Calculations on an I-for-C substitution in beta-silicon carbide (with the pure elements as reservoirs) with rev-vdW-DF2 with HSE06 band edges (remark: not converged with the cell's size; an unsure finite-size correction; not checked against measurements) yield a formation energy with Fermi level in mid gap of 7.60 eV and a most stable charge with Fermi level in mid gap of 3 e.